Calculated properties

Within r²SCAN, an added Mn atom in NbB2 (space group P6/mmm) (having taken the site of one B, which it pushed off) is found to have a Mn magnetic moment of 0 μ_B, a V_rel of 17.7 Å3 and a closest Mn-B contact of 1.92 Å.
The Mn-Mn pair (Mn on Cu's site) in copper (space group Fm-3m) (108-site supercell, 4.39 Å apart, on lattice sites 4.37 Å apart, sharing 2 host neighbours, parallel moments) was studied in r²SCAN, where its Mn magnetic moment equals 3.92 μ_B.
An interstitial Mn atom in dimolybdenum carbide (space group Pbcn) was studied in RPBE on r²SCAN geometries, where its Mn magnetic moment equals 1.05 μ_B.
An interstitial Mn atom in molybdenum phosphide (space group P-6m2) was studied in RPBE on r²SCAN geometries, where its Mn magnetic moment equals 1.03 μ_B.
Within optB86b-vdW on r²SCAN geometries, a Mn dopant on a B site in titanium diboride (space group P6/mmm) is found to have a Mn magnetic moment of 1.29 μ_B.
Within r²SCAN, a Mn dopant on an Al site in tantalum aluminum carbide (Ta2AlC) (space group P6_3/mmc) is found to have a Mn magnetic moment of 3.77 μ_B, a V_rel of 1.6 Å3, a closest Mn-Ta contact of 2.87 Å and a closest Mn-Al contact of 3.01 Å.